First-principles data

Formula & System & Functional & Remark & Quadrupole coupling C_Q of ¹⁷O [MHz] \\
\hline
amorphous In-Ga-Zn oxide (In:Ga:Zn = 1:4:1) & O atom (bonded to 2 Ga and 1 Zn at 1.85 to 1.94 Å), defect-free, quenched sample 8 & HSE06 on r2SCAN geometries & such values missed their lab check; a learned potential made the glass & 4.72 \\
non-crystalline In-Ga oxide of metal composition In:Ga = 1:5 & O atom (bonded to 3 Ga; 2.53 Å from the defect) at an O vacancy holding one H (charge -1; as H on metal; the missing O was bonded to 1 In and 2 Ga; nearest metals Ga at 1.3 Å, Ga at 2.0 Å, In at 2.2 Å, Ga at 3.5 Å and Ga at 3.6 Å) & LAK on r2SCAN geometries & such values missed their lab check; a learned potential made the glass; metals trap two of the electrons, and in HSE06 such forms are almost never as stable as charge +1 & 4.16 \\
amorphous indium gallium zinc oxide with an atomic ratio of In:Ga:Zn = 3:2:1 & O atom (bonded to 2 In and 2 Ga; 3.64 Å from the defect) at interstitial H (charge -1; as a hydroxyl; nearest metals Ga at 2.4 Å, In at 2.8 Å, Zn at 2.9 Å, Zn at 3.0 Å and Ga at 3.6 Å) & HSE06 on r2SCAN geometries & such values missed their lab check; a learned potential made the glass; it may ionize in a larger cell; metals trap two of the electrons, and in HSE06 such forms are almost never as stable as charge +1; includes a lasting rearrangement of the glass & 2.22 \\